Calculated properties

| crystal | theory | smallest bond length between C of the adsorbate and Ni of the surface [Å] | smallest bond length between O of the adsorbate and Ni of the surface [Å] | r(C–C) within the adsorbate [Å] | d(C–O) in the adsorbate [Å] |
|---|---|---|---|---|---|
| adsorbed CH3C(CH3)O on Ni(111) | rev-vdW-DF2 | 1.99 | 1.98 | 1.51 | 1.38 |